Simulation summary

Hf3Sn in No. 194, (30-31) surface | r²SCAN+rVV10 | surface energy σ 1.9 J/m2
C4P2F12 in No. 14, (012) surface | r²SCAN+rVV10 | surface energy σ 0.1 J/m2
Ba3ZrRu2O9 in No. 194, (11-23) surface | DFT (r2SCAN) | surface energy σ 1.3 J/m2
CsMo3Cl7 in No. 163, (11-22) surface | r²SCAN+rVV10 | surface energy σ 0.2 J/m2
CuCd2GaTe4 in No. 121, (102) surface | r²SCAN+rVV10 | surface energy σ 0.4 J/m2
CrVMoO7 in P-1, (010) surface | r²SCAN+U | surface energy σ 0.4 J/m2
TiGe11N16 in No. 6, (10-1) surface | DFT (r2SCAN) (remark: may be polar) | surface energy σ 1.9 J/m2
imiterite (Ag2HgS2) in No. 14, (011) surface | r²SCAN+rVV10 | surface energy σ 0.5 J/m2
Bi11SbF36 in No. 5, (11-1) surface | DFT (r2SCAN) | surface energy σ 0.5 J/m2
Ni7Ge in Fm-3m, (100) surface | DFT (r2SCAN) | surface energy σ 2.3 J/m2
Th2Al3Si in No. 191, (11-21) surface | DFT (r2SCAN) | surface energy σ 1.3 J/m2
ScZr2In in No. 123, (100) surface | r²SCAN+rVV10 | surface energy σ 1.7 J/m2
SrCu2GeS4 in No. 154, (01-11) surface | r²SCAN+rVV10 (remark: may be polar) | surface energy σ 0.7 J/m2
Ba3MoN3 in No. 176, (11-20) surface | DFT (r2SCAN) | surface energy σ 0.6 J/m2
A15 trimolybdenum silicide, (110) surface | r²SCAN+rVV10 | surface energy σ 3.1 J/m2
CdZnGe2As4 in No. 82, (102) surface | r²SCAN+rVV10 | surface energy σ 0.8 J/m2